Simulation summary

According to r2SCAN+rVV10, the B₁₀F₁₂ (103) surface (space group I4₁/a) has a surface energy per unit area of 0.15 J/m^2.
At the r2SCAN level, Fe₃MnZr₂ (space group R-3m) shows a modulus of rigidity (G) of 82 GPa and an elastic modulus of 205 GPa.
According to r2SCAN+rVV10, C12TeF10 (space group P21) has a cell volume per atom of 12.9 Å³/atom.
At the HSE06+D3 level, GeS₃Si (space group P2₁/c) shows a ν_poly of 0.256.
According to r2SCAN, GaNi₂Y (space group Pmma) has a density of 7.15 g/cm3, an energy above the lowest-energy combination of other phases of 10 meV per atom, an atomization energy per atom of 4.62 eV atom⁻¹ and a density of states at the Fermi energy of 0.51 per eV per atom.
At the r2SCAN level, the MgRh₂Sb (221) surface (space group Fm-3m) shows a surface energy per unit area of 0.98 J/m^2.
According to r2SCAN, the Cr₅Ga (131) surface (space group Cmmm) has a surface energy per unit area of 2.19 J/m^2.
At the r2SCAN+rVV10 level, the C₄N₄S₃ (100) surface (space group P2₁/m) shows a surface energy per unit area of 0.15 J/m^2.